First-principles data

| Formula | Symmetry | Functional | Remark | Relative energy vs. P2/c ordering [meV atom⁻¹] |
|---|---|---|---|---|
| CoNiAlSi2 | P2_1/m, No. 11 | HSE12s | doubtful: it includes the strain energy of another functional's geometry | 3.592 |
| InNbO4 | P2_12_12, No. 18 | SevenNet-0 (machine-learned potential) | - | 64.46 |
| ZnWO4 | Pnc2, No. 30 | WC | doubtful: it includes the strain energy of another functional's geometry | 59.63 |
| GaTaO4 | Pnc2 | r2SCAN | - | 26.63 |
| Sn3GeTe4 | Pmmm, No. 47 | PBEsol | - | 2.904 |
| ScTaO4 | P2_12_12, No. 18 | PBEsol | - | 36.10 |
| In4HgTe3 | Cmmm, No. 65 | r2SCAN | doubtful | 8.137 |
| CaCuAuSn2 | Cm | HSE06 | doubtful: it includes the strain energy of another functional's geometry | -4.687 |
| PtMoO4 | P-1, No. 2 | LDA | doubtful: it includes the strain energy of another functional's geometry | 13.64 |
| InTaO4 | C2, No. 5 | WC | doubtful: it includes the strain energy of another functional's geometry | 39.02 |